DFT results

At the r2SCAN+rVV10 level, AgSnSi2Te6 (C2/c) shows a nearest neighbours (Si–Te) of 2.51 Å, a nearest neighbours (Ag–Te) of 2.74 Å and a nearest neighbours (Sn–Te) of 3.06 Å.

At the r2SCAN meta-GGA level, Sc2RhPt (P4/mmm, #123) shows a reflectance (450 nm) of 26 %, a reflectance (550 nm) of 45 %, a reflectance (633 nm) of 62 % and a reflectance (650 nm) of 63 %.

At the r2SCAN+rVV10 level, Sr2HgBiP (P2_1/m, #11) shows an electrons per atom (filled shells, Hg 5d) of 9.9, a band centre from the Fermi level (filled shells, Hg 5d) of -8.02 eV, an electrons per atom (filled shells, Bi 6s) of 1.9, a band centre from the Fermi level (filled shells, Bi 6s) of -11.16 eV, an electrons per atom (filled shells, Bi 6p) of 4.6 and a band centre from the Fermi level (filled shells, Bi 6p) of -2.23 eV.

At the r2SCAN meta-GGA level, La2IrB10 (Pbam, #55) shows an absorption of a small sphere in water (400 to 700 nm) of 12 μm²/μm³ and an absorption of a small sphere in water (700 to 1350 nm) of 6.8 μm²/μm³.

At the r2SCAN meta-GGA level, base-centered orthorhombic (BCO) nickel titanium shows a wavelength (dip in reflectance) of 490 nm and a reflectance (dip in reflectance) of 49 %.

According to HSE06 hybrid DFT, C44H26 (P-1, #2) has a calculated least direct gap of 2.46 eV and a calculated band gap with spin-orbit coupling of 2.43 eV.

According to r2SCAN meta-GGA, Ca2MnN3 (P-1, #2) has a nearest neighbours (Mn–N) of 1.70 Å and a nearest neighbours (Ca–N) of 2.39 Å.

According to r2SCAN meta-GGA, Ca2Mg3In5 (Ibam, #72) has a states at the Fermi level of 0.27 per eV per atom.

At the r2SCAN meta-GGA level, Sr7CaIr2O12 (R32) shows an effective density of valence states at 300 K of 1.6e+20 per cm³, a distance to the next valence band of its spin of 0.03 eV and a distance to the valence top of the other spin of 0.18 eV.

According to r2SCAN meta-GGA, Ni3InSnS2 (R-3m, #166) has a colour CIELAB (L*) of 72, a colour CIELAB (a*) of 1, a colour CIELAB (b*) of 6 and a colour CIELAB (C*) of 6.

At the r2SCAN meta-GGA level, ZrCoAl5 (P4/mmm, #123) shows an interband ε2 (3 eV) of 18 and an interband ε2 (5 eV) of 13.

At the HSE06 hybrid DFT level, K3Y(BO3)2 (Pnnm) shows a calculated least direct gap of 4.87 eV and a calculated band gap with spin-orbit coupling of 4.87 eV.